Computed values

Formula, Functional, Shortest Si(adsorbate)–Si(surface) bond length [Å], "Shortest interfacial Si–Ti bond, adsorbate Si to surface Ti [Å]", Adsorbate C–H bond length [Å], Adsorbate C–Si bond length [Å]
SiCH3 adsorbed on C54-TiSi2(111) with Si termination, rev-vdW-DF2, 2.37, 2.60, 1.10, 1.89